Calculated properties

harmonic transition-state theory on r²SCAN+rVV10//rev-vdW-DF2 run on reaction Ir(cyclo[CH2CH2CHCHCH2CHCHCH])(Cp)* → Ir(Cp)* + cyclo[CH2CH2CHCHCH2CHCHCH]* on Ir(100) (remark: the same calculation in rev-vdW-DF2 missed its lab check on barriers; an adsorbate's ring lies on the surface, and has nearly left its metal; a much lower path may exist; an earlier saddle may be higher) finished: decadic logarithm of the forward rate coefficient in s⁻¹ at 200 °C = -5.2, decadic logarithm of the forward rate coefficient in s⁻¹ at 300 °C = -2.0, decadic logarithm of the forward rate coefficient in s⁻¹ at 400 °C = 0.3
harmonic transition-state theory on rev-vdW-DF2 run on acetylacetonate deligation of adsorbed Al(acac)(CH3) to Al(CH3)* + acac* on the Rh(100) surface, acac: acetylacetonate (remark: this method missed its lab check on barriers) finished: decadic logarithm of the forward rate coefficient in s⁻¹ at 200 °C = 1.5, decadic logarithm of the forward rate coefficient in s⁻¹ at 300 °C = 3.6, decadic logarithm of the forward rate coefficient in s⁻¹ at 400 °C = 5.1, log10 of the site-normalized backward rate constant in s⁻¹ at unit coverages, 300 °C = 7.7
harmonic transition-state theory on r²SCAN+rVV10//rev-vdW-DF2 run on the reaction HCHO* → CH2* + O* on Ru(0001) precovered with 9.8 CO per nm², 1.02 nm² cell (remark: the same calculation in rev-vdW-DF2 missed its lab check on clean surfaces' barriers) finished: decadic logarithm of the forward rate coefficient in s⁻¹ at 200 °C = 2.1, decadic logarithm of the forward rate coefficient in s⁻¹ at 300 °C = 3.9, decadic logarithm of the forward rate coefficient in s⁻¹ at 400 °C = 5.1, log10 of the site-normalized backward rate constant in s⁻¹ at unit coverages, 300 °C = -3.4
harmonic transition-state theory on optB88-vdW//rev-vdW-DF2 run on formation of 2 SiH3_ads from Si2H6_ads on the Mo(110) surface initially covered with 2.3 × 10¹⁴ Cp per cm², 1.75 nm² cell (remark: the same calculation in rev-vdW-DF2 missed its lab check on clean surfaces' barriers; an adsorbed state may be short-lived; it may split as it lands; the path may rise further; only an estimate, as no saddle converged) finished: decadic logarithm of the forward rate coefficient in s⁻¹ at 200 °C = 11.9, decadic logarithm of the forward rate coefficient in s⁻¹ at 300 °C = 11.9, decadic logarithm of the forward rate coefficient in s⁻¹ at 400 °C = 11.9